Calculated properties

formula & space group & theory & result \\
\hline
LiBaSF & P4/nmm, tetragonal & HSE06 & computed minimum vertical gap between the valence and conduction bands 4.62 eV; bandgap calculated with spin–orbit coupling (SOC) 4.58 eV \\
Ca₂MnNpO₆ & R-3, rhombohedral & HSE06 & computed minimum vertical gap between the valence and conduction bands 2.20 eV \\
Rb₂USnSe₄ & P2/m, monoclinic & HSE06 & computed minimum vertical gap between the valence and conduction bands 1.71 eV \\
Cs₂Mo₃O₉(TeO₃) & P6₃, hexagonal & HSE06 & computed minimum vertical gap between the valence and conduction bands 3.88 eV; bandgap calculated with spin–orbit coupling (SOC) 3.81 eV; computed min. direct gap (incl. SOC) 3.81 eV \\
rubidium tetrafluoroaurate(III) (RbAuF₄) & I4/mcm, tetragonal & HSE06 & computed minimum vertical gap between the valence and conduction bands 4.73 eV; bandgap calculated with spin–orbit coupling (SOC) 4.61 eV; computed min. direct gap (incl. SOC) 4.61 eV \\
Rb₈Au₂O₃ & C2/m, monoclinic & r²SCAN+rVV10 & computed minimum vertical gap between the valence and conduction bands 0.98 eV; bandgap calculated with spin–orbit coupling (SOC) 0.90 eV \\
V₃O₅F₃ & Cc, monoclinic & HSE06 & computed minimum vertical gap between the valence and conduction bands 2.21 eV \\
Ra₃Mn₂RuO₉ & R3m, rhombohedral & HSE06 & computed minimum vertical gap between the valence and conduction bands 1.85 eV \\
Ag3TiF9 & Cc & HSE06 & computed minimum vertical gap between the valence and conduction bands 1.08 eV \\
C₅H₈O₅Zn & P2₁/c, monoclinic & HSE06 & computed minimum vertical gap between the valence and conduction bands 6.16 eV; bandgap calculated with spin–orbit coupling (SOC) 6.11 eV \\
RhTaO₄ & I4₁md, tetragonal & HSE06 & computed minimum vertical gap between the valence and conduction bands 2.77 eV; bandgap calculated with spin–orbit coupling (SOC) 2.73 eV; computed min. direct gap (incl. SOC) 2.75 eV \\
LiSc₂RuO₆ & P2₁/c, monoclinic & HSE06 & computed minimum vertical gap between the valence and conduction bands 2.63 eV \\